Simulation summary

Compound	Space group	Method	Density of states within about 0.4 eV of the Fermi energy [states/eV per atom]
monoclinic Y5O7	C2/m, #12	PBEsol	0.126